Simulation summary

At the SCAN+rVV10 level, Ca$_{2}$Ba$_{2}$Li$_{4}$Sb$_{3}$As (Cm, no. 8) (remark: doubtful) shows an electron effective mass of 0.42 electron masses. According to HLE17, HfS$_{2}$Cl$_{2}$ (P$\bar{1}$, no. 2) has an electron effective mass of 3.18 electron masses. According to DFT-LDA, AlGa3O4F4 (P3m1) has an electron effective mass of 0.34 electron masses. At the r2SCAN meta-GGA level, KN$_{3}$ (R$\bar{3}$m, no. 166) shows an electron effective mass of 1.05 electron masses. At the r2SCAN meta-GGA level, Al3NP2 (Imm2) shows an electron effective mass of 0.36 electron masses. According to r²SCAN+rVV10, CdAgCsO$_{2}$ (C2/m, no. 12) has an electron effective mass of 0.42 electron masses. According to HISS, Ga$_{4}$P$_{2}$BiSb (P$\bar{4}$m2, no. 115) has an electron effective mass of 0.07 electron masses. According to r2SCAN meta-GGA, AuCs$_{2}$I (Cmcm, no. 63) has an electron effective mass of 0.76 electron masses.